DFT results

Within HSE, an O vacancy with 2 La in place of 2 Hf beside it near the interface of amorphous HfO2 on amorphous In2O3 (1.0 Å into the amorphous HfO2 from interface 1) (remark: one site in one model; a metastable level; involves a charge at which the stack's own anions bond to each other; this method missed its lab check) is found to have an E_t − E_v (+2/+1), a-In2O3 of 1.83 eV.